A two-dimensional crystal of Hf6Ta2TeSSe14 was studied in DFT-PBE, where its work function Φ equals 5.00 eV.

a CrB-type ZrNi(001) slab (10.2 Å thick) was studied in DFT-PBEsol, where its work function Φ equals 3.34 eV.